DFT results

CH3 adsorbed on Ru(10-15) precovered with 0.6 cymene per nm², 1.69 nm² cell, cymene: p-cymene by rev-vdW-DF2 (remark: the search may have missed a lower arrangement of the layer) -> q_Bader(ads) -0.31 e, adsorption-induced work function change 0.00 eV, highest adsorbate normal-mode frequency (harmonic approximation) 3001 cm⁻¹
ZnInGaO4 [R3m, no. 160], substitutional W impurity at the Ga site, chemical potentials referenced to the elemental phases by HSE (remark: a hybrid suits this metal reservoir poorly; not checked against measurements) -> defect formation energy of the +1 charge state for EF at the valence band edge -0.06 eV
α-cristobalite SiO2(101) with 4.9 single silanols per nm², band of the rock of CH3 bonded to N (mixed with the antisymmetric N-C stretch of CH3 bonded to N; the 3rd highest in wavenumber of 3 such; 2 modes per cell) at the reacting site after the step Hf-O-H* + Hf(NMe2)4 → Hf-O-Hf(NMe2)3* + HNMe2 (earlier: HfCl4 binds at O-H and loses Cl as HCl, then H2O replaces the grafted group's Cl with OH, releasing HCl (three times)), 1.6 nm² cell by rev-vdW-DF2 (remark: not checked against measurements; the product may have lower forms) -> IR intensity per cell with the field normal to the surface 6.6 km/mol
a (001) superlattice of perovskite SrTiO3 and SrZrO3, 1 and 3 cation planes in turn, stress-free, space group Pc, pseudocubic axes a ≤ b by LDA (remark: the same calculation in r2SCAN+rVV10 missed its lab check; the cell is polar, so this may be a frozen ferroelectric's response; omits the quantum motion that keeps real SrTiO3 non-polar) -> soft-mode frequency (E ∥ a) 150 cm⁻¹, soft-mode frequency (E ∥ b) 150 cm⁻¹, ω_soft (E ∥ c) 87 cm⁻¹, soft-mode fraction of the ionic dielectric tensor component ε_ion,aa 0.06, soft-mode fraction of the ionic dielectric constant along b 0.06, soft-mode fraction of the ionic dielectric constant along c 0.11
OsAl [Pm-3m, no. 221], freestanding [100]-oriented nanowire, 1.47 nm in diameter,, Al19Os19 per period, 38 atoms in total by r²SCAN (remark: magnetic here, unlike the bulk, perhaps spuriously) -> average change in bond distances from the unrelaxed bulk cut to the optimized geometry -0.8 %, largest center-to-center distance between atoms across the nanowire 13.9 angstrom
initially bare β-Si3N4(10-10), then modified (added HF: 6.8 per nm²), recoil ejection of NH3 from the surface, kick along the outward normal to the group NH3 as a whole, which has no covalent bonds to the surface and whose N lies 0.69 Å below the highest atom, 1.32 nm² cell at 0 K by RPBE on r2SCAN geometries (remark: not checked against measurements) -> E_removal (neutral NH3 to infinite separation, unrelaxed) 0.30 eV
non-crystalline Ga2O3, O atom (neighbours Ga at 1.85 Å (which has 4 O), Ga at 1.91 Å (5 O), Ga at 1.96 Å (5 O); 2.31 Å from the defect) at an O vacancy (charge +2; the missing O was bonded to 4 Ga; nearest metals Ga at 2.1 Å, Ga at 2.2 Å, Ga at 2.3 Å, Ga at 2.5 Å and Ga at 3.4 Å) by HSE06 on r2SCAN geometries (remark: such values missed their lab check; a learned potential made the glass) -> C_Q(¹⁷O) 6.50 MHz, η (EFG) 0.72
amorphous multicomponent oxide with In, Ga and Zn cations in a mole ratio of 2:1:3, O atom (neighbours Zn at 1.90 Å (which has 4 O), Zn at 1.99 Å (5 O), In at 2.18 Å (5 O), Ga at 2.19 Å (5 O)), defect-free, melt-quenched sample 2, broadened by 1 eV, energy scale aligned to the experimental peak of ZnO by r2SCAN with a full core hole (remark: such values missed their lab check; a learned potential made the glass) -> oxygen K-edge XAS onset (0.25 Mb cross-section threshold) 531.88 eV, intensity-weighted mean energy of the O K-edge absorption (528–548 eV) 538.67 eV, O K-edge XAS peak position (1st of 2 peaks) 533.7 eV, E_peak (O K-edge XAS, 2nd of 2 peaks) 538.8 eV
surface-hydroxylated α-Al2O3(0001) with bridge-bonded OH at an areal density of 15.3 nm⁻², band of the symmetric C-H stretch of CH2 bonded to C and Ru (2 modes per cell) at the reacting site after the step Ru(dmbd)(CO)3 → Ru(dmbd)(CO)2* + CO (dmbd = 2,3-dimethylbutadiene), in-plane cell area of 1.4 nm² by GGA-PBEsol (remark: not checked against measurements; the product may have lower forms) -> IR intensity per cell with the field normal to the surface 1.4 km/mol
the reaction Sc(Me-amd)3(g) + SiHCl3(g) → ScSi(s) + 4 C2H2(g) + 4 HCN(g) + 13/2 H2(g) + N2(g) + 3 HCl(g), Me-amd: N,N'-dimethylacetamidinate by RPBE//rev-vdW-DF2 (remark: this method missed its lab check, putting depositions too far uphill) -> electronic energy of reaction 20.15 eV, Gibbs free energy of reaction at 200 °C and 1 bar partial pressure of each gas 6.72 eV, Gibbs free energy of reaction at 300 °C and 1 bar partial pressure of each gas 4.41 eV, Gibbs free energy of reaction at 400 °C and 1 bar partial pressure of each gas 2.09 eV
rhombohedral Sb2Te3 [R-3m], interstitial Pt by r2SCAN+rVV10 -> QTAIM charge of the Pt atom with the defect in the 0 charge state -0.56 e
clean (2×2) adatom-reconstructed Si(111) surface, with rest atoms, after uptake of 10.4 I atoms/nm², surface area of 1.53 nm² per cell by RPBE//r2SCAN+rVV10 (remark: a rebuilt layer, which a real surface needn't reach; r2SCAN+rVV10 missed its lab check on level shifts) -> modification-induced vacuum level shift, measured against the potential deep inside the slab 0.51 eV
Ge substituting for Al at the Σ3 (111)[1-10] symmetric tilt grain boundary in CsCl-type RuAl, substituting on the most open Al site, one solute atom per 0.62 nm² by r²SCAN (remark: not checked against measurements) -> solute binding energy relative to a substitutional site in bulk RuAl, negative if bound 0.48 eV
MoSi2 [I4/mmm, no. 139], free-standing (110) nanofilm (thickness 2.94 nm), thickness: 13 atomic layers, top-side adsorbate: ordered N at 5.6 atoms/nm², temperature: 300 K, transport direction: [1-1-1] by r²SCAN (remark: not checked against measurements) -> width-normalized ballistic conductance at ΔEF = -0.2 eV 5.20 G₀/nm, width-normalized ballistic conductance at ΔEF = -0.1 eV 5.32 G₀/nm, width-normalized ballistic conductance at ΔEF = +0.1 eV 7.74 G₀/nm, width-normalized ballistic conductance at ΔEF = +0.2 eV 7.74 G₀/nm
adsorbed Rh(CH2CHCH2)3 on Rh(111) with preadsorbed H at 5.1 atoms/nm², in-plane cell area 1.57 nm² by optB88-vdW//rev-vdW-DF2 (remark: the same calculation in rev-vdW-DF2 missed its lab check on clean surfaces) -> adsorbate binding energy (negative = attractive) -1.72 eV
interstitial O near the a-ZrO2/a-Al2O3 interface, depth of 5.3 Å in amorphous ZrO2 from interface 1, 3 Zr neighbor(s) in charge state +2, 3 Zr neighbor(s) in charge state -2 by HSE (remark: one site in one model; the glass itself may hold the carrier; the defect moves or rebonds away from this site; not converged with the cell's size; its depth differs with its charge; this method missed its lab check) -> +2/0 CTL referenced to the VBM of amorphous ZrO2 0.70 eV, (+2/0) charge transition level below the CBM of amorphous ZrO2 4.36 eV, +2/0 CTL referenced to the VBM of amorphous Al2O3 0.73 eV, (+2/0) charge transition level below the CBM of amorphous Al2O3 4.71 eV
zinc-blende GaAs [F-43m], Be on Ga's site next to O on As's site, charge 0 by r²SCAN -> q_Bader(Ga) averaged over 3 atoms 2.9 Å from the defect center 0.91 e, q_Bader(As) averaged over 3 atoms 3.0 Å from the defect center -1.02 e, q_Bader(As) averaged over 2 atoms 4.0 Å from the defect center -0.67 e, q_Bader(Ga) averaged over 2 atoms 5.0 Å from the defect center 0.66 e, q_Bader(As) averaged over 3 atoms 5.1 Å from the defect center -0.67 e, q_Bader(Ga) averaged over 3 atoms 5.1 Å from the defect center 0.66 e
ZrB2 [P6/mmm, no. 191], Pd interstitial by RPBE on r2SCAN geometries (remark: not checked against measurements; may not be converged with the cell's size; it pushes an atom of B off its site) -> solution energy of Pd relative to bulk Pd 7.43 eV
freestanding ZrO2 membrane with (001) faces and 6 cation layers, derived from the antipolar orthorhombic Pbca polymorph, 2 adsorbed H2O per face per 53 Å² surface unit cell, indices based on a 10.1 × 5.3 × 5.1 Å unit cell by PBEsol on r2SCAN+rVV10 geometries (remark: the same calculation in r2SCAN+rVV10 missed its lab check; the bare film is only metastable) -> mean H2O uptake energy per molecule, relative to the adsorbate-free film (negative if downhill) -2.052 eV
bare InAs(110), band of the As-Si stretch of Si bonded to As and three C (one mode per cell) at the reacting site after the step SiMe3(NMe2) → SiMe3* + NMe2*, 1.6 nm² cell by GGA-PBEsol (remark: the product may have lower forms) -> d_avg of the bonds involved in the stretching mode 2.377 angstrom
aqueous conversion of [Y(C2H4NO2)(OH)(H2O)5]⁺ (dodecahedral, singlet, ligand bound by 1 amine N and 1 carboxyl O) to [Y(C2H4NO2)(OH)(H2O)6]⁺ (square antiprismatic, singlet, ligand bound by 1 carboxyl O), balanced by liquid water; ligand, in any protonation state: glycinate by r2SCAN-D4/SMD//B3LYP-D4 with no outer waters (remark: not checked against measurements) -> standard Gibbs energy change (ΔG°, 25 °C) 10.1 kJ mol⁻¹
TiAlN2 [I41/amd, no. 141], P bound to the N vacancy by r2SCAN+rVV10 on rescaled r2SCAN geometries (remark: not checked against measurements; the small cell strains the interstitial, raising its energy) -> log10 of the vacancy concentration per host atom required to trap 50% of the P at 100 °C -87.0, log10 of the vacancy concentration per host atom required to trap 50% of the P at 400 °C -48.1, log10 of the vacancy concentration per host atom required to trap 50% of the P at 800 °C -30.1
C_Si substitutional defect near the nitrided SiO2/4H-SiC(11-20) interface, interface 1, 3.7 Å deep in SiC (4H polytype), site with C coordination number 4 by HSE (remark: one site in one model; one charge is only metastable; this method missed its lab check) -> -1/-2 CTL referenced to the VBM of amorphous SiO2 5.93 eV, (-1/-2) charge transition level below the CBM of amorphous SiO2 1.54 eV
surface decomposition of Al(C2H5)3Cl* to Al(C2H5)3* + Cl* on the Al termination of NiAl(100) by RPBE//rev-vdW-DF2 (remark: this method puts whole depositions too far uphill) -> reaction energy at infinite separation of the adsorbed species 0.07 eV